Simulation summary

uranium rhenium oxide UReO6 (space group P4/mmm, #123) by DFT-HSE06 (remark: doubtful: it includes the strain energy of another functional's geometry) => excess enthalpy over a mechanical mixture of Pm-3m UO3 and Pm-3m ReO3 167.1 meV atom⁻¹